| Crystal | Case | Theory | Average effective coordination number of Y | Mean Y bond length [Å] | Average effective coordination number of Hf | Mean Hf bond length [Å] | Average effective coordination number of Zr | Mean Zr bond length [Å] |
|---|---|---|---|---|---|---|---|---|
| antipolar orthorhombic (Pbca) Hf0.5Zr0.5O2 with Y on 6.25% of the cation sites and W on 3.12% of the cation sites | stress-free, one quasi-random Zr15Hf14Y2WO64 cell | r2SCAN+rVV10 | 6.9 | 2.265 | 6.8 | 2.135 | 6.8 | 2.147 |
| orthorhombic antipolar Hf0.5Zr0.5O2 (space group No. 61, Pbca) containing yttrium on 6.25% and tantalum on 6.25% of its cation sites | +2% biaxial strain relative to the polar phase's (001) plane, lowest-energy orientation for this phase, one Hf14Zr14Y2Ta2O64 SQS cell | r2SCAN+rVV10 | 6.8 | 2.280 | 6.8 | 2.149 | 6.8 | 2.162 |